First-principles data

Au11CuSi2 (space group #8), small pair separation | r2SCAN | closest separation of the Cu atom pair 2.891 angstrom
Mg2CuPt11Ga2 (space group I4mm), middle pair | r2SCAN | closest separation of the Cu atom pair 3.813 angstrom